formula	case	theory	remark	ΔQ (+1/0) [amu^½ Å]	maximum atomic displacement between charge states +1 and 0 [Å]
low quartz (silicon dioxide)	P_O, spin state with total moment 2 μB for defect charge +1 and 1 μB for defect charge 0	r²SCAN	the spin is unsure	2.72	0.22